With LAK + Landauer transport, we obtain for sulfur replacing nickel at a Σ9 (221)/[11̄0] symmetrical tilt grain boundary in NiAl with the CsCl structure (4.06 solute atoms per nm²) (remark: the same calculation in r2SCAN missed its lab check on pure metals' clean boundaries; a lower structure may exist; the solute changed the boundary's structure; may not be converged) a solute-induced increase in specific grain boundary resistance of 0.46 fΩ m², a specific resistance of 1.64 fΩ m², an average electron reflection coefficient of 63.4 % and a Landauer G/A of 0.3869 ×10¹⁵ S/m².

With LAK + Landauer transport, we obtain for Al in the Σ = 5 (210) symmetric tilt boundary of fcc Rh, tilt axis [001] (substituting for Rh, 1.24 solute atoms per nm²) (remark: the same calculation in r2SCAN missed its lab check on pure metals' clean boundaries; may not be converged) a solute-induced increase in specific grain boundary resistance of 0.072 fΩ m², a specific resistance of 0.374 fΩ m², an average electron reflection coefficient of 47.0 % and a Landauer G/A of 1.257 ×10¹⁵ S/m².

With r2SCAN + Landauer transport, we obtain for Ti in the Σ = 5 (310) symmetric tilt boundary of fcc Ir, tilt axis [001] (substituting for Ir, 1.07 solute atoms per nm²) (remark: this method missed its lab check on pure metals' clean boundaries; may not be converged) a solute-induced increase in specific grain boundary resistance of 0.055 fΩ m², a specific resistance of 0.844 fΩ m², an average electron reflection coefficient of 63.3 % and a Landauer G/A of 0.7500 ×10¹⁵ S/m².

Calculations on Mn on the Ru site at the Σ3 (112)[11̄0] symmetric tilt grain boundary of CsCl-type RuAl (1.15 solute atoms per nm²) with PBEsol + Landauer transport (remark: the same calculation in r2SCAN missed its lab check on pure metals' clean boundaries; what a magnetic solute adds depends strongly on the functional; may not be converged) yield a solute-induced increase in specific grain boundary resistance of 0.134 fΩ m², a specific resistance of 0.756 fΩ m², an average electron reflection coefficient of 50.8 % and a Landauer G/A of 0.6716 ×10¹⁵ S/m².

With PBEsol + Landauer transport, we obtain for Co at the Σ27 (115)[1-10] symmetric tilt grain boundary in fcc Cu (substituting for Cu, 3.01 solute atoms per nm²) (remark: the same calculation in r2SCAN missed its lab check on pure metals' clean boundaries; may depend on the cell's size; the solute hardly binds there; the solute's site lies off the boundary plane; the functionals differ widely on the added resistance; what a magnetic solute adds depends strongly on the functional; may not be converged; the boundary changed form in its last relaxation) a solute-induced increase in specific grain boundary resistance of 0.129 fΩ m², a specific resistance of 0.251 fΩ m², an average electron reflection coefficient of 22.1 % and a Landauer G/A of 0.8824 ×10¹⁵ S/m².

With LAK + Landauer transport, we obtain for O at a (101̄3)[12̄10] STGB in hcp Ru (interstitial, 4.5 solute atoms per nm²) (remark: the same calculation in r2SCAN missed its lab check on pure metals' clean boundaries; may not be converged) a solute-induced increase in specific grain boundary resistance of 0.282 fΩ m², a specific resistance of 0.601 fΩ m², an average electron reflection coefficient of 51.5 % and a Landauer G/A of 0.8569 ×10¹⁵ S/m².

Calculations on W at the Σ13(510)[001] symmetric tilt GB in bcc Mo (substituting for Mo, 3.95 solute atoms per nm²) with LAK + Landauer transport (remark: the same calculation in r2SCAN missed its lab check on pure metals' clean boundaries; the solute hardly binds there; the solute's site lies off the boundary plane; may not be converged) yield a solute-induced increase in specific grain boundary resistance of 0.027 fΩ m², a specific resistance of 0.651 fΩ m², an average electron reflection coefficient of 43.8 % and a Landauer G/A of 0.6720 ×10¹⁵ S/m².

Calculations on the Ni-doped Σ7 (321)[1̄11] symmetric tilt grain boundary of bcc W (substituting for W, 5.32 solute atoms per nm²) with r2SCAN + Landauer transport (remark: this method missed its lab check on pure metals' clean boundaries; the solute changed the boundary's structure; may not be converged) yield a solute-induced increase in specific grain boundary resistance of 0.4 fΩ m², a specific resistance of 1.58 fΩ m², an average electron reflection coefficient of 56.7 % and a Landauer G/A of 0.3596 ×10¹⁵ S/m².